Computed values

| Compound | Symmetry | System | Functional | Remark | Result |
|---|---|---|---|---|---|
| hydroxylated ZrO2(-111) in the monoclinic phase, with 4.5 bridging OH/nm² | - | reaction O-H* + Ru(tmm)(CO)3 → O-Ru(CO)3(tmm·H)* (Ru(tmm)(CO)3 = tricarbonyl(trimethylenemethane)ruthenium) at a full inhibitor layer of butanethiol (bound by BuSH + OH* → C4H9S* + H2O; 3.0 per nm²), less one molecule per cell,, 1.33 nm² slab cell, gas phase at 10 Pa | transition-state theory on optB88-vdW//r²SCAN+rVV10 | not checked against measurements; an unconfirmed saddle; other bonds change too; the product can fall back, so it assumes a further step that takes 1 s; with estimated vibrations | log10 of the site-normalised net rate (s⁻¹) at 150 °C, parallel reactions not considered -8.8; log10 of the site-normalised net rate (s⁻¹) at 250 °C, parallel reactions not considered -9.7; log10 of the site-normalised net rate (s⁻¹) at 350 °C, parallel reactions not considered -10.3 |
| Co single atom on pristine 1H-phase WS2 monolayer, free-standing | - | at the relaxed adatom position | r²SCAN+rVV10 | this method missed its lab check | distance from the sheet's mid-plane 2.52 Å |
| a-Al2O3 slab with 7.2 surface OH per nm² | - | reaction [C5H9O2]* + Mo(CO)6 → [C5H9O2]Mo(CO)5* + CO at a full inhibitor layer of pivalic acid (bound by tBuCOOH + OH* → C5H9O2* + H2O; 3.6 per nm²), less one molecule per cell,, 1.11 nm² slab cell, gas phase at 10 Pa | transition-state theory on r²SCAN+rVV10 | not checked against measurements; one patch of a glass that a learned potential made; the slab has a lower form; with estimated vibrations | Arrhenius activation energy referenced to the adsorbed state at 250 °C 1.67 eV; log10 A (s⁻¹), reaction from the adsorbed state, 250 °C 12.3; decadic logarithm of the rate coefficient in s⁻¹ for reaction out of the adsorbed state at 250 °C -3.8; common logarithm of the rate coefficient for the reverse process (per second) at 250 °C 7.8; Arrhenius desorption energy E_des of the gaseous product, T = 250 °C 0.31 eV; log10 of the attempt frequency for desorption of the volatile product in s⁻¹ at 250 °C 15.7 |
| zircon-type hafnium(IV) silicate | - | v_Si, μ_tot(q = -3) = 1 μB, μ_tot(q = -4) = 0 μB, q = -4 in a metastable atomic configuration | HISS + one-dimensional multiphonon theory with HSE06 coupling | one charge is never the lowest (negative U); from an extrapolated curve; other routes probably dominate; depends on where the coupling is taken; such values missed their lab check badly, and real capture can be far faster | hole capture cross section by direct multiphonon emission at 300 K for the defect in charge state -4 1.3e-22 cm² |
| gaseous GeMe(OH) | - | name: hydroxo(methyl)germanium | binary-encounter-Bethe (BEB) theory on Hartree-Fock orbitals with an ωB97M-V threshold | not checked against measurements | total EI cross section (10 eV) 0.284 Å²; total EI cross section (12 eV) 0.732 Å²; total EI cross section (15 eV) 1.49 Å²; total EI cross section (20 eV) 3.34 Å²; total EI cross section (30 eV) 5.90 Å²; total EI cross section (50 eV) 7.88 Å² |
| single Ru adatom at an Sn-decorated B step of Ru(0001) (triangular microfacet, Sn in every third edge site) | - | - | GGA-PBEsol | functionals disagree on its spin; the added element's arrangement is assumed | energy change for attachment to the step from the lower terrace, relative to the terrace site -0.591 eV |
| gas-phase reaction MoF4Cl → MoF3Cl + F | - | - | r²SCAN-D4//PBE0-D3(BJ) | - | bond dissociation enthalpy at 298 K 408.4 kJ mol⁻¹ |
| gaseous Sc(SiH3)3 | - | name: tris(silyl)scandium | ωB97M-V without VV10//ωB97X-D3(BJ) | - | μ_tot 0.07 D |
| F⁻-induced Si–N bond scission in Si(NH2)3-NHSiH3 (a cluster representing silicon nitride) in water | - | 3 added explicit waters, c(etchant) = 1 mol/L, along the associative path | LC-ωPBE-D3(BJ)/SMD//B3LYP-D4 | this method missed its lab check | ΔG of the reactant complex vs. separated reactants (25 °C) 27.4 kJ mol⁻¹; first transition-state free energy referenced to the reactants at infinite separation (silicon–fluorine bond formation, 25 °C) 72.5 kJ mol⁻¹; ΔG of the first intermediate (adduct) vs. separated reactants at 25 °C 56.8 kJ mol⁻¹; ΔG‡(TS2, H transfer) measured from the separated reactants at 25 °C 79.3 kJ mol⁻¹; G(INT2, adduct) − G(separated reactants) at 25 °C 76.3 kJ mol⁻¹; ΔG(TS3, Si–N cleavage) vs. separated reactants at 25 °C 93.7 kJ mol⁻¹ |
| substrate-free HfO2 film 6 cation layers thick, cut parallel to the (-111) plane of the monoclinic P21/c crystal | - | bare, doped with 1 Zr for Hf per 44 Å² cell, dopants in the second cation layer | LDA on r²SCAN+rVV10 geometries | the same calculation in r2SCAN+rVV10 missed its lab check | segregation energy from the film's middle (negative if favorable) 0.001 eV per Zr |
| hexagonal aluminium nitride | P63mc | N PKA, wurtzite phase, primary knock-on atom with 4 Al nearest neighbors, 192-atom simulation cell, T = 0 K, initial velocity along [0.45 -1 0.55 0.56], 32° from the vector to a nearest neighbor, aimed 1.0 Å wide of the Al atom 1.6 Å ahead, one 22.6 eV recoil event | r²SCAN molecular dynamics | - | time of maximum potential energy 55.5 fs; displacement of the primary knock-on atom from its lattice site at maximum potential energy 3.60 Å; minimum Al–Al distance reached in the cell 2.41 Å; minimum Al–N distance reached in the cell 1.33 Å; minimum N–N distance reached in the cell 1.25 Å |
| hydrolysis of the Ge–O bond of Ge(OH)3-OSi(OH)3 (a cluster model of SiGe oxide) in aqueous solution | - | pure water, 3 explicit water molecules added, via the associative pathway | r²SCAN-D4/SMD//B3LYP-D4 | this method missed its lab check | activation free energy at 25 °C (largest rise from the reactants or any earlier minimum) 36.8 kJ mol⁻¹; log₁₀(k_TST/s⁻¹) per bond (pure H₂O, 25 °C) 6.4 |